Calculated properties

Task: estimate the DFT-r2SCAN result for AlSi4C4N(130) (Cmc21).
Answer: γ_surf 2.68 J m⁻²

Q: What does DFT-r2SCAN give for the (0001) surface of Dy15SbO24 (R3)?
A: The γ_surf is 1.09 J m⁻².

Q: What does DFT-r2SCAN give for Na2MgAl10O16F2(0001) (P3m1)?
A: The γ_surf is 0.29 J m⁻².

Task: estimate the DFT-r2SCAN result for the (10-10) surface of CdHf2Zr2N3 (P63/mmc).
Answer: γ_surf 1.87 J m⁻²

Task: estimate the DFT-r2SCAN result for chalcopyrite GaAs0.5P0.5(001).
Answer: γ_surf 1.10 J m⁻²

Q: What does DFT-r2SCAN give for the (111) surface of W5B2S (I4/mcm)?
A: The γ_surf is 1.34 J m⁻².

Task: estimate the DFT-r2SCAN result for the (110) surface of Pr3AsO6 (Cmc21).
Answer: γ_surf 0.79 J m⁻²

Task: estimate the DFT-r2SCAN result for a (213) slab of Ag3AsO4 (silver arsenate) (I-42m).
Answer: γ_surf 0.38 J m⁻²